Within r²SCAN, YCu4In6 (space group I-42m) is found to have an Y 4d electron count per atom (filled states) of 2.2, an occupied Y 4d band centre relative to E_F of -2.27 eV, a Cu 3d electron count per atom (filled states) of 9.7, an occupied Cu 3d band centre relative to E_F of -3.86 eV, an In 5s electron count per atom (filled states) of 1.2 and an occupied In 5s band centre relative to E_F of -5.88 eV.
Within r²SCAN, Ce3Mg2Pt3Ga (space group Amm2) is found to have a Ga 4s electron count per atom (filled states) of 1.3, an occupied Ga 4s band centre relative to E_F of -6.39 eV, a Ga 4p electron count per atom (filled states) of 2.2 and an occupied Ga 4p band centre relative to E_F of -2.64 eV.
Pd₆La₂P (space group R3̄m) was studied in r²SCAN, where its P 3p electron count per atom (filled states) equals 3.6 and its occupied P 3p band centre relative to E_F equals -4.61 eV.
Within r²SCAN, CuCoZr₂ (space group Fm3̄m) is found to have a Zr 4d electron count per atom (filled states) of 3.2, an occupied Zr 4d band centre relative to E_F of -2.21 eV, a Co 3d electron count per atom (filled states) of 7.7, an occupied Co 3d band centre relative to E_F of -2.48 eV, a Cu 3d electron count per atom (filled states) of 9.6 and an occupied Cu 3d band centre relative to E_F of -3.49 eV.
Bi₆PtIr (space group C2/m) was studied in r2SCAN+rVV10, where its Bi 6p electron count per atom (filled states) equals 3.1 and its occupied Bi 6p band centre relative to E_F equals -3.26 eV.
Within r²SCAN, Al5P3S3 (space group Pmm2) is found to have an Al 3p electron count per atom (filled states) of 1.7, a P 3p electron count per atom (filled states) of 4.0, a DOS-weighted average of E − E_VBM over occupied P 3p states of -2.72 eV, a S 3p electron count per atom (filled states) of 4.7 and a DOS-weighted average of E − E_VBM over occupied S 3p states of -2.85 eV.
InPd₁₄Y (space group P4/mmm) was studied in r²SCAN, where its Y 4d electron count per atom (filled states) equals 1.9, its occupied Y 4d band centre relative to E_F equals -3.07 eV, its Pd 4d electron count per atom (filled states) equals 9.3, its occupied Pd 4d band centre relative to E_F equals -2.46 eV, its In 5s electron count per atom (filled states) equals 1.1 and its occupied In 5s band centre relative to E_F equals -6.45 eV.
Within r2SCAN+rVV10, GaTlSe₂ (space group I4/mcm) is found to have a Se 4p electron count per atom (filled states) of 4.5 and a DOS-weighted average of E − E_VBM over occupied Se 4p states of -2.42 eV.
IrLa₆Br₁₁ (space group C2/m) was studied in r2SCAN+rVV10, where its Br 4p electron count per atom (filled states) equals 5.3 and its DOS-weighted average of E − E_VBM over occupied Br 4p states equals -4.79 eV.
C₁₃H₁₄O₆ (space group P1̄) was studied in r2SCAN+rVV10, where its C 2p electron count per atom (filled states) equals 2.7, its DOS-weighted average of E − E_VBM over occupied C 2p states equals -4.46 eV, its H 1s electron count per atom (filled states) equals 0.7, its DOS-weighted average of E − E_VBM over occupied H 1s states equals -4.74 eV, its O 2p electron count per atom (filled states) equals 4.5 and its DOS-weighted average of E − E_VBM over occupied O 2p states equals -3.32 eV.
C₁₇H₈Fe₂O₅ (space group P1̄) was studied in r2SCAN+rVV10, where its O 2p electron count per atom (filled states) equals 4.4 and its DOS-weighted average of E − E_VBM over occupied O 2p states equals -6.44 eV.
Bi₄PtPd₃ (space group Cm) was studied in r²SCAN, where its Pd 4d electron count per atom (filled states) equals 9.4, its occupied Pd 4d band centre relative to E_F equals -3.04 eV, its Pt 5d electron count per atom (filled states) equals 9.1, its occupied Pt 5d band centre relative to E_F equals -3.14 eV, its Bi 6s electron count per atom (filled states) equals 1.9 and its occupied Bi 6s band centre relative to E_F equals -10.97 eV.
Sr2ZnRhO6 (space group Fm-3m) was studied in r²SCAN, where its Zn 3d electron count per atom (filled states) equals 9.9, its DOS-weighted average of E − E_VBM over occupied Zn 3d states equals -4.64 eV, its Rh 4d electron count per atom (filled states) equals 6.4, its DOS-weighted average of E − E_VBM over occupied Rh 4d states equals -5.00 eV, its O 2p electron count per atom (filled states) equals 5.1 and its DOS-weighted average of E − E_VBM over occupied O 2p states equals -2.37 eV.
Within r²SCAN, PtLa₄S₇ (space group C2/m) is found to have a La 5d electron count per atom (filled states) of 1.7, a La 4f electron count per atom (filled states) of 0.2, an occupied La 4f band centre relative to E_F of -1.48 eV, a Pt 5d electron count per atom (filled states) of 8.6, an occupied Pt 5d band centre relative to E_F of -2.65 eV and a S 3p electron count per atom (filled states) of 4.7.
Within r²SCAN, Cu₂Pt₃Rh (space group P4/mmm) is found to have a Rh 4d electron count per atom (filled states) of 8.2, an occupied Rh 4d band centre relative to E_F of -2.84 eV, a Pt 5d electron count per atom (filled states) of 9.0, an occupied Pt 5d band centre relative to E_F of -3.29 eV, a Cu 3d electron count per atom (filled states) of 9.7 and an occupied Cu 3d band centre relative to E_F of -2.41 eV.
AlNi₄Y (space group Cmmm) was studied in r²SCAN, where its Y 4d electron count per atom (filled states) equals 2.2, its occupied Y 4d band centre relative to E_F equals -2.72 eV, its Ni 3d electron count per atom (filled states) equals 8.9, its occupied Ni 3d band centre relative to E_F equals -1.89 eV, its Al 3p electron count per atom (filled states) equals 2.5 and its occupied Al 3p band centre relative to E_F equals -3.55 eV.
Within r²SCAN, KGa2VO6 (space group C2/c) is found to have a K 3p electron count per atom (filled states) of 6.0, a DOS-weighted average of E − E_VBM over occupied K 3p states of -11.23 eV, a Ga 4s electron count per atom (filled states) of 0.5, a DOS-weighted average of E − E_VBM over occupied Ga 4s states of -5.56 eV, a Ga 4p electron count per atom (filled states) of 0.7 and a DOS-weighted average of E − E_VBM over occupied Ga 4p states of -3.34 eV.
Ga₁₆Pd₇Hf₆ (space group Fm3̄m) was studied in r²SCAN, where its Ga 4p electron count per atom (filled states) equals 2.2 and its occupied Ga 4p band centre relative to E_F equals -4.19 eV.
ZnAuY₃ (space group Cmcm) was studied in r²SCAN, where its Y 4d electron count per atom (filled states) equals 2.2, its occupied Y 4d band centre relative to E_F equals -1.75 eV, its Au 5d electron count per atom (filled states) equals 9.6, its occupied Au 5d band centre relative to E_F equals -5.07 eV, its Zn 3d electron count per atom (filled states) equals 9.9 and its occupied Zn 3d band centre relative to E_F equals -7.36 eV.
Within r2SCAN+rVV10, Ba₆NSe₂I₃ (space group C2/m) is found to have a Ba 5p electron count per atom (filled states) of 6.0, an occupied Ba 5p band centre relative to E_F of -14.74 eV, a N 2p electron count per atom (filled states) of 4.7, an occupied N 2p band centre relative to E_F of -2.21 eV, a Se 4p electron count per atom (filled states) of 5.3 and an occupied Se 4p band centre relative to E_F of -3.87 eV.
Au₃AgPd₃ (space group P6₃/m) was studied in r²SCAN, where its Pd 4d electron count per atom (filled states) equals 9.5, its occupied Pd 4d band centre relative to E_F equals -1.92 eV, its Ag 4d electron count per atom (filled states) equals 9.8, its occupied Ag 4d band centre relative to E_F equals -4.06 eV, its Au 5d electron count per atom (filled states) equals 9.7 and its occupied Au 5d band centre relative to E_F equals -3.94 eV.
Rb2NaRhF6 (space group Fm-3m) was studied in r²SCAN, where its Rb 4p electron count per atom (filled states) equals 6.0, its DOS-weighted average of E − E_VBM over occupied Rb 4p states equals -9.24 eV, its Rh 4d electron count per atom (filled states) equals 7.1, its DOS-weighted average of E − E_VBM over occupied Rh 4d states equals -1.82 eV, its F 2p electron count per atom (filled states) equals 5.7 and its DOS-weighted average of E − E_VBM over occupied F 2p states equals -3.97 eV.
Ir₄Th₂LiSi₃ (space group P4̄m2) was studied in r²SCAN, where its Th 6d electron count per atom (filled states) equals 2.7, its occupied Th 6d band centre relative to E_F equals -3.19 eV, its Th 5f electron count per atom (filled states) equals 0.6, its occupied Th 5f band centre relative to E_F equals -2.24 eV, its Ir 5d electron count per atom (filled states) equals 8.1 and its occupied Ir 5d band centre relative to E_F equals -3.32 eV.
NiTi₃Si₃ (space group C2/m) was studied in r²SCAN, where its Ti 3d electron count per atom (filled states) equals 3.0, its occupied Ti 3d band centre relative to E_F equals -1.91 eV, its Ni 3d electron count per atom (filled states) equals 8.9, its occupied Ni 3d band centre relative to E_F equals -2.74 eV, its Si 3p electron count per atom (filled states) equals 3.1 and its occupied Si 3p band centre relative to E_F equals -3.85 eV.
CmAsO3 (space group P21/m) was studied in r²SCAN, where its As 4p electron count per atom (filled states) equals 1.7, its DOS-weighted average of E − E_VBM over occupied As 4p states equals -4.32 eV, its O 2p electron count per atom (filled states) equals 4.9 and its DOS-weighted average of E − E_VBM over occupied O 2p states equals -3.24 eV.
Cu₂Gd₃Ge₄ (space group C2/m) was studied in r²SCAN, where its Gd 5d electron count per atom (filled states) equals 2.2, its occupied Gd 5d band centre relative to E_F equals -2.54 eV, its Gd 4f electron count per atom (filled states) equals 7.0, its occupied Gd 4f band centre relative to E_F equals -5.52 eV, its Cu 3d electron count per atom (filled states) equals 9.7 and its occupied Cu 3d band centre relative to E_F equals -3.61 eV.
Within r2SCAN+rVV10, C12H13BN8 (space group P21) is found to have a N 2p electron count per atom (filled states) of 3.6 and a DOS-weighted average of E − E_VBM over occupied N 2p states of -4.91 eV.
Cu₃RhY₂Ge₄ (space group P4̄m2) was studied in r²SCAN, where its Ge 4s electron count per atom (filled states) equals 1.4, its occupied Ge 4s band centre relative to E_F equals -9.10 eV, its Ge 4p electron count per atom (filled states) equals 3.1 and its occupied Ge 4p band centre relative to E_F equals -3.60 eV.
Within r²SCAN, WMnAs2 (space group Pmn21) is found to have a W 5d electron count per atom (filled states) of 5.2, an occupied W 5d band centre relative to E_F of -2.93 eV, a Mn 3d electron count per atom (filled states) of 5.7, an occupied Mn 3d band centre relative to E_F of -3.00 eV, an As 4s electron count per atom (filled states) of 1.6 and an occupied As 4s band centre relative to E_F of -12.05 eV.
Within r2SCAN+rVV10, AuBa₈As₅ (space group I4̄) is found to have an As 4p electron count per atom (filled states) of 4.9 and a DOS-weighted average of E − E_VBM over occupied As 4p states of -0.74 eV.
Sc₈CP₃Se₄ (space group R3̄m) was studied in r²SCAN, where its Sc 3d electron count per atom (filled states) equals 1.8, its occupied Sc 3d band centre relative to E_F equals -3.29 eV, its C 2p electron count per atom (filled states) equals 3.6, its occupied C 2p band centre relative to E_F equals -2.54 eV, its P 3p electron count per atom (filled states) equals 4.1 and its occupied P 3p band centre relative to E_F equals -3.49 eV.
Within r²SCAN, Ca₂Si₃ (space group Cmcm) is found to have a Si 3p electron count per atom (filled states) of 3.4 and an occupied Si 3p band centre relative to E_F of -3.69 eV.